Calculated properties

With harmonic transition-state theory on RPBE//rev-vdW-DF2, we obtain for the dissociation of adsorbed (CH$_{3}$)$_{3}$CNH$_{2}$ to adsorbed CH$_{3}$C(CH$_{2}$)(CH$_{3}$)NH$_{2}$ and H on Mo(110) with 2.3 preadsorbed acetylacetonate ligands per nm² (1.75 nm² cell, acac: acetylacetonate) (remark: the layer has a lower arrangement that the search missed; any barrier to entering the layer is left out; may be too fast, as any rise to the separated fragments isn't counted) a log10 of the reaction probability per collision from the gas (300 °C, if the layer doesn't block it) of -19.9.